Calculated properties

Ti3Co2Pd2As4 (Pm), neutral Pd vacancy (10-fold site), 33-atom cell; r²SCAN; density of states within about 0.4 eV of the Fermi level 0.645 states/eV per atom
La2Cu2O5 (#55), substitutional Co impurity at the Cu site, on 1 of 8 sublattice sites; TM; density of states within about 0.4 eV of the Fermi level 0.214 states/eV per atom; spin polarisation near the Fermi level -17.68 %; net spin moment of the cell 0.138 μB; largest spin moment on one atom 0.741 μB
Ca2Pd3Sb4 (#139); OFR2; density of states within about 0.4 eV of the Fermi level 0.407 states/eV per atom
Mg3ScPt12 (#123), neutral Mg on the Pt site (site 3 of 5), cell size N_atoms = 32; r²SCAN; density of states within about 0.4 eV of the Fermi level 0.671 states/eV per atom
YSi3 (#139), substitutional vanadium impurity at the Y site (site 2 of 2), on 1 of 8 sublattice sites; LDA; density of states within about 0.4 eV of the Fermi level 0.443 states/eV per atom; spin polarisation near the Fermi level 0.81 %; largest spin moment on one atom 0.332 μB
MgRh4NiIn2 (#123), neutral Rh on the Ni site, cell size N_atoms = 32; PBEsol; density of states within about 0.4 eV of the Fermi level 0.789 states/eV per atom; spin polarisation near the Fermi level -23.43 %; net spin moment of the cell 6.417 μB; largest spin moment on one atom 0.914 μB
ScNi7 (#187), substitutional Zn impurity at the Ni site (site 3 of 3), on 1 of 21 sublattice sites; SOGGA; density of states within about 0.4 eV of the Fermi level 1.325 states/eV per atom; spin polarisation near the Fermi level -30.59 %; net spin moment of the cell 5.315 μB; largest spin moment on one atom 0.403 μB
Ca2Pt4ZnSn3 (P-4m2); optB88-vdW; density of states within about 0.4 eV of the Fermi level 0.518 states/eV per atom
D022 TiAl3 (I4/mmm); BEEF-vdW; density of states within about 0.4 eV of the Fermi level 0.463 states/eV per atom
La5Rh2In (#69), substitutional Pt impurity at the Rh site, on 1 of 8 sublattice sites; PBEsol; density of states within about 0.4 eV of the Fermi level 1.052 states/eV per atom
MgPt6Bi (#123), neutral Mg self-interstitial, cell size N_atoms = 32; r²SCAN; density of states within about 0.4 eV of the Fermi level 0.457 states/eV per atom
diamond cubic Sn, substitutional C, on 1 of 32 sublattice sites; PBEsol; density of states within about 0.4 eV of the Fermi level 0.134 states/eV per atom
MgCu2 (#194); r²SCAN; density of states within about 0.4 eV of the Fermi level 0.358 states/eV per atom
C15 TiCo2; BEEF-vdW; density of states within about 0.4 eV of the Fermi level 1.498 states/eV per atom
HfZrO3 (#12); PBEsol; density of states within about 0.4 eV of the Fermi level 0.317 states/eV per atom
V2NbMoTe8 (Pmm2), Hf substituting for V (site 1 of 2), 1 in 4; rVV10; density of states within about 0.4 eV of the Fermi level 0.638 states/eV per atom; spin polarisation near the Fermi level 14.99 %; net spin moment of the cell 3.916 μB; largest spin moment on one atom 1.188 μB
ScMo3Fe8 (#156); r2SCAN+rVV10 (remark: doubtful); density of states within about 0.4 eV of the Fermi level 0.827 states/eV per atom; spin polarisation near the Fermi level 11.97 %; largest spin moment on one atom 2.730 μB
HfNiCuIn (#216), substitutional Sc impurity at the Hf site, on 1 of 8 sublattice sites; r²SCAN (remark: doubtful: the average over energy may be far from the value at the Fermi level itself, and can even change the other way); density of states within about 0.4 eV of the Fermi level 0.438 states/eV per atom
ordered La3AsSe0.5S1.5 (#12); r2SCAN+SOC; density of states within about 0.4 eV of the Fermi level 0.453 states/eV per atom
Nb4IrPd3Si4 (Pm); rMS-RPBEl; density of states within about 0.4 eV of the Fermi level 0.506 states/eV per atom
SrPtSb (#187); optPBE-vdW (remark: doubtful); density of states within about 0.4 eV of the Fermi level 0.496 states/eV per atom
LaPtNi2 (C2/m), neutral Ni vacancy, 36-atom cell; PBEsol (remark: doubtful: it relaxed to a cell whose proportions differ from the given one's by over 8%); density of states within about 0.4 eV of the Fermi level 0.838 states/eV per atom
Mg2RuIn (#194), substitutional Pb impurity at the In site, on 1 of 8 sublattice sites; MS-B86bl; density of states within about 0.4 eV of the Fermi level 0.549 states/eV per atom
Nb4Al2CN (#164); MS2; density of states within about 0.4 eV of the Fermi level 0.359 states/eV per atom